DFT results

With DFT-LDA, we obtain for SrPbTiSnO6 [P4/nmm] (remark: doubtful: it includes the strain energy of another functional's geometry) a relative energy vs. F$\bar{4}$3m ordering of 10.36 meV/atom.
With revPBE, we obtain for CuGaSi [P4$_2$/mmc, tetragonal] (remark: doubtful: it includes the strain energy of another functional's geometry) a relative energy vs. F$\bar{4}$3m ordering of 9.523 meV/atom.
Calculations on CsF$_6$HgMnRb [P4/nmm, tetragonal] with HSEsol (remark: doubtful: it includes the strain energy of another functional's geometry) yield a relative energy vs. F$\bar{4}$3m ordering of -3.077 meV/atom.
With MACE-MPA-0 (machine-learned potential), we obtain for BaHfO$_6$SrZr [P4/nmm, tetragonal] a relative energy vs. F$\bar{4}$3m ordering of 1.135 meV/atom.
Calculations on BaBiNaO$_6$Zr [P4/nmm, tetragonal] with DFT (r2SCAN) yield a relative energy vs. F$\bar{4}$3m ordering of -3.303 meV/atom.
Calculations on TiSiO4 [Pmma] with rigid-ion Morse (force field) yield a relative energy vs. F$\bar{4}$3m ordering of 13.25 meV/atom.
Calculations on AsBaCaLuO$_6$ [P4$_2$/mmc, tetragonal] with DFT (PBE) yield a relative energy vs. F$\bar{4}$3m ordering of -6.223 meV/atom.
Calculations on CsF$_6$NaRbSc [P4$_2$/mmc, tetragonal] with DFT (PBEsol) yield a relative energy vs. F$\bar{4}$3m ordering of -0.956 meV/atom.
With MS2, we obtain for AgCl$_6$CsInK [P4/nmm, tetragonal] (remark: doubtful: it includes the strain energy of another functional's geometry) a relative energy vs. F$\bar{4}$3m ordering of -2.238 meV/atom.
Calculations on PtPdSi [P42/mmc] with PET-OMat-S (machine-learned potential) yield a relative energy vs. F$\bar{4}$3m ordering of 5.416 meV/atom.
Calculations on BaHfNbO$_6$Sr [P4$_2$/mmc, tetragonal] with AM05 (remark: doubtful: it includes the strain energy of another functional's geometry) yield a relative energy vs. F$\bar{4}$3m ordering of -2.159 meV/atom.
With DFT (PBEsol), we obtain for BaO$_6$ScSrTa [P4/nmm, tetragonal] a relative energy vs. F$\bar{4}$3m ordering of -4.431 meV/atom.
With DFT (PBEsol), we obtain for AgNaO [P4/nmm, tetragonal] a relative energy vs. F$\bar{4}$3m ordering of -35.60 meV/atom.
With DFT (PBE), we obtain for CoMnS [P$\bar{4}$3m, cubic] (remark: doubtful: it includes the strain energy of another functional's geometry) a relative energy vs. F$\bar{4}$3m ordering of 148.4 meV/atom.
Calculations on AlInSb$_2$ [P$\bar{4}$m2, tetragonal] with DFT (PBEsol) yield a relative energy vs. F$\bar{4}$3m ordering of -6.357 meV/atom.
With SCAN, we obtain for MnPtAgPb [P-43m] (remark: doubtful: it includes the strain energy of another functional's geometry) a relative energy vs. F$\bar{4}$3m ordering of 20.97 meV/atom.
Calculations on BaSrHfTiO6 [P42/mmc] with LAK (remark: doubtful: it includes the strain energy of another functional's geometry) yield a relative energy vs. F$\bar{4}$3m ordering of 7.237 meV/atom.
With DFT (PBE), we obtain for PtCdPb [P4/nmm] (remark: doubtful) a relative energy vs. F$\bar{4}$3m ordering of 46.66 meV/atom.
With DFT (PBEsol), we obtain for AuLiSb [P4/nmm, tetragonal] (remark: doubtful: it includes the strain energy of another functional's geometry) a relative energy vs. F$\bar{4}$3m ordering of 123.3 meV/atom.
With DFT (PBEsol), we obtain for KSrHfBiO6 [P42/mmc] a relative energy vs. F$\bar{4}$3m ordering of 18.40 meV/atom.
With DFT-LDA, we obtain for LiNZn [P$\bar{4}$3m, cubic] (remark: doubtful: it includes the strain energy of another functional's geometry) a relative energy vs. F$\bar{4}$3m ordering of 85.77 meV/atom.
Calculations on Cl$_6$CsRbS [P4$_2$/mmc, tetragonal] with DFT (PBEsol) yield a relative energy vs. F$\bar{4}$3m ordering of -0.517 meV/atom.
Calculations on CuLiS [P4/nmm, tetragonal] with PBE0 (remark: doubtful: it includes the strain energy of another functional's geometry) yield a relative energy vs. F$\bar{4}$3m ordering of 28.35 meV/atom.